Simulation summary

compound; symmetry; case; theory; remark; result
PtSbAs; No. 14; (001) slab, 6.3 Å thick film; r2SCAN; -; "average nearest-neighbor distance ⟨d_NN⟩ 2.518 Å; geometric slab thickness excluding atomic radii 4.510 Å; minimum nearest-neighbour distance 2.447 Å"
CoGe₂; No. 140; (101) slab, 7.5 Å thick film; r2SCAN; -; "average nearest-neighbor distance ⟨d_NN⟩ 2.387 Å; geometric slab thickness excluding atomic radii 6.160 Å; minimum nearest-neighbour distance 2.360 Å"
HfTi₂Se; -; (110)-oriented slab, approximately 10 Å thick, indexed in the ordered unit cell, with Mo on the outermost Ti sites; PBEsol; -; "average nearest-neighbor distance ⟨d_NN⟩ 2.540 Å; thickness between the outermost atoms 8.788 Å; distance from a substituted site to the nearest host atom in the film 2.413 Å"
NpAsTe; No. 129; (100) slab, 4.1 Å thick film; PBEsol; -; "average nearest-neighbor distance ⟨d_NN⟩ 2.809 Å; geometric slab thickness excluding atomic radii 3.672 Å; minimum nearest-neighbour distance 2.536 Å"
Mg₃MnO₄; No. 139; (100) slab, 4.3 Å thick film; HSE06; not the ground state; "average nearest-neighbor distance ⟨d_NN⟩ 2.087 Å; geometric slab thickness excluding atomic radii 2.261 Å; minimum nearest-neighbour distance 2.071 Å"
TaRuCoZn; No. 216; (110) slab, 4.2 Å thick film; r2SCAN; -; "average nearest-neighbor distance ⟨d_NN⟩ 2.428 Å; geometric slab thickness excluding atomic radii 2.422 Å; minimum nearest-neighbour distance 2.363 Å"
L12 TiRh₃; -; (111) slab, 8.8 Å thick film; r2SCAN; -; "average nearest-neighbor distance ⟨d_NN⟩ 2.559 Å; geometric slab thickness excluding atomic radii 6.541 Å; minimum nearest-neighbour distance 2.552 Å"
AuCuIn; No. 107; (100) slab, 8.5 Å thick film; r2SCAN; -; "average nearest-neighbor distance ⟨d_NN⟩ 2.712 Å; geometric slab thickness excluding atomic radii 7.100 Å; minimum nearest-neighbour distance 2.634 Å"